* scheelite-type BaMoO4 (I41/a), Lu on the Mo site, 1 in 4: DFT (PBEsol) c-axis lattice parameter 12.56 Å, doped-site bond distance d_avg, averaged over the 4 nearest neighbours 2.105 Å, per-atom volume change ΔV/V0 -0.176 %
* In15FeP16 (I-43m): OFR2 maximum spin magnetic moment on a single atom 3.456 μB
* Mg3AgIn12 (P4/mmm): DFT (PBEsol) density of states N(E) averaged over approximately EF ± 0.4 eV 0.417 states/eV per atom
* Y3Cu4SiGe3 (Imm2): DFT (PBEsol) cell volume per atom 16.9 Å³/atom
* ZrCuAl (P-6m2): hybrid DFT (HSE06) (remark: doubtful: it includes the strain energy of another functional's geometry) E_f -0.42 eV per atom
* CdZn3Te4 (010) surface (Cm), 8.7 Å film: hybrid DFT (HSE06) avg. NN distance rNN 2.636 Å, separation of the film's two opposite outermost atomic planes 7.306 Å, minimum atomic pair distance r_min 2.597 Å
* SrTa4O11 (P6322), C on the O site (site 3 of 3), 1 in 22: r2SCAN+D3(BJ)-ATM substitutional energy 8.63 eV
* SnSi5N8 (Pm), neutral N vacancy defect (site 4 of 8), 28-atom cell: DFT (r2SCAN) net spin magnetic moment per cell 1 μB, maximum spin magnetic moment on a single atom 0.203 μB
* ZnCdMnNbO6 (P1): r2SCANh magnetic moment 0.40 μ_B/atom
* RbHgF2Br (110) surface (P21/m), 7.8 Å film: DFT (PBEsol) EA 4.14 eV
* PdCuIn4 (100) surface (I422), 6.6 Å film: EV93 work function φ 3.64 eV
* Mn3Rh2Pt (10-10) surface (P-3m1), 11.1 Å film: DFT (r2SCAN) calculated band gap 0.00 eV
* Ru3RhAl4 (P4/mmm): r2SCAN+SOC (remark: doubtful) density of states N(E) averaged over approximately EF ± 0.4 eV 0.545 states/eV per atom
* Zr2VTe6 (C2/m), nanosheet, 2 layers: HSE06+D3(BJ) calculated band gap 0.00 eV
* KMnCl3 (P21/m), neutral Mn self-interstitial, 30-atom cell, from the pure elements: DFT (PBEsol) (remark: not the ground state) energy of formation 2.93 eV
* Ti3Zr2C2N3 (100) surface (C2/m), 9.0 Å film: DFT (r2SCAN) density of states N(E) averaged over approximately EF ± 0.2 eV 0.406 states/eV per atom